Compound; Symmetry; System; Method; Remark; Result
gaseous SiHBrI; -; name: bromoiodosilyl radical; ωB97M-V//ωB97X-D3(BJ); -; "Si(3p) character of the attached electron's orbital at the anion's equilibrium geometry 38 %; Si(3s) character of the attached electron's orbital at the anion's equilibrium geometry 22 %; I(5p) character of the attached electron's orbital at the anion's equilibrium geometry 19 %; Br(4p) character of the attached electron's orbital at the anion's equilibrium geometry 12 %; H(1s) character of the attached electron's orbital at the anion's equilibrium geometry 6 %; rms radius of the added electron's orbital at the anion equilibrium geometry 2.1 Å"
O3* → O2* + O* on Ir(111); -; -; r2SCAN+rVV10//rev-vdW-DF2; "the same calculation in rev-vdW-DF2 missed its lab check; it probably has a faster way to split; no saddle, as the path falls straight to the products; the top lies below the separated reactants or products"; "proposed-path barrier height above the adsorbed initial state -0.04 eV; maximum energy along the proposed reaction path, relative to the gas-phase reactant -3.11 eV"
clean ruthenium (0001) surface; -; "reaction Hf(NMe2)4 → C8H23HfN4* + H* (by C-H scission; Hf(NMe2)4 = tetrakis(dimethylamido)hafnium) at a full inhibitor layer of benzotriazole (bound by benzotriazole → C6H5N3*; 1.9 per nm²), 1.57 nm² cell, gas at 10 Pa"; transition-state theory on optB88-vdW//r2SCAN+rVV10; "not checked against measurements; assumes that the H is carried off; with estimated vibrations"; "log10(r_net / s⁻¹) per site at 150 °C, competing reactions neglected 1.1; log10(r_net / s⁻¹) per site at 250 °C, competing reactions neglected -0.4; log10(r_net / s⁻¹) per site at 350 °C, competing reactions neglected -1.4"
NiSi2; -; (132) surface, fluorite structure, unreconstructed, terrace ending in a whole Si-Ni-Si layer, vicinal to (111), lowest-energy edge termination in PBEsol at midway chemical potentials, whose least coordinated atom is Si with 5 neighbours, stoichiometric; GGA-PBEsol; not checked against measurements; specific surface energy 1.49 J/m^2
splitting of Si(CH3)2(OH)–OSi(OH)3 (a cluster mimicking low-k organosilica) at the Si–O bond by H3PO4 under aqueous conditions; -; 3 further explicit waters, etchant at 1 mol/L, direct path with no adduct; ωB97M-V/SMD//B3LYP-D4; this method missed its lab check; "electronic energy of the transition state relative to the separated reactants (Si-O forms, Si-O breaks and 2 H transfers) 32.3 kJ/mol; ΔEel(separated reactants → product complex) -59.5 kJ/mol"
trimolybdenum silicide (Mo3Si); Pm-3n, cubic; 0.2 at.% excess Mo; RPBE + dilute-defect thermodynamics; the same calculation in r2SCAN missed its lab check on diffusion in compounds; "Ea,eff(V_Mo, 300 °C), formation plus migration 3.54 eV; Ea,eff(V_Si, 300 °C), formation plus migration 5.69 eV; apparent diffusion activation energy at 300 °C, Mo antisite–vacancy complex mechanism, formation plus migration 5.10 eV; apparent diffusion activation energy at 300 °C, Si antisite–vacancy complex mechanism, formation plus migration 7.02 eV; Q_eff for diffusion via divacancies at 300 °C, E_f + Em 5.69 eV; Q_eff (300 °C, Mo interstitial, formation + migration) 7.33 eV"
Sc-doped layered hexagonal AlN (16.7% of cation sites, layers held flat); -; clamped to the wurtzite phase's (0001) plane at +2% biaxial strain, one quasi-random Al40Sc8N48 cell; HSE06 on r2SCAN+rVV10 geometries; not checked against measurements; "valence-band maximum (VBM) position vs. that of the WZ film, with energies lined up at the anions 1.20 eV; anion-aligned CBM shift from the wurtzite film -0.32 eV"
CsCl-type LaTl; Pm-3m; r2SCAN structure; LAK + Boltzmann transport with a constant relaxation time; "the same calculation in r2SCAN missed its lab check on Hall coefficients for a constant mean free path; the mean Hall coefficient's sign depends on the scattering that is assumed"; ordinary low-field Hall coefficient RH at 295 K (negative for electrons) -9.51 ×10⁻¹⁰ m³/C
O vacancy near the SiO2/GaN interface, polar faces of GaN; -; 0.7 Å into the amorphous SiO2 from interface 1, the Ga face, (0001), of GaN against SiO2, at a site bonded to 2 Ga + 1 Si; HSE; "one site in one model; a metastable level; this method missed its lab check"; "vertical charge transition level above the GaN VBM (charge +2 → +1) 3.24 eV; relaxation energy after the vertical transition from charge +2 to +1 1.21 eV; vertical charge transition level above the GaN VBM (charge +1 → +2) 0.02 eV; relaxation energy after the vertical transition from charge +1 to +2 2.00 eV; mass-weighted atomic displacement on charge capture or emission, ΔQ (+2/+1) 6.5 amu^½ Å"
N2/Cu(111); -; -; rev-vdW-DF2; -; intra-adsorbate N–N bond length 1.10 Å
gaseous TaCl; -; name: tantalum monochloride; ωB97M-V//ωB97X-D3(BJ); "the singlet is spin-contaminated, so the true gap is probably about twice this; a ground state's spin is unsure"; triplet-to-singlet electronic energy change 0.33 eV
adsorbate-free Mo(110); -; "surface Mo atom (bonded to 10 Mo, and to W of the adsorbate; level with the adsorbate-free surface's top heavy atom) beside the adsorbed product of the step WF5* → WF4* + F* (earlier: WF6 dissociates at its bond to F), coverage 0.89 per nm²"; r2SCAN on r2SCAN+rVV10 geometries; the product may have lower forms; "Q_Bader of Mo (ground state) 0.05 e; Bader charge of Mo with the core hole (hole charge included) -0.44 e"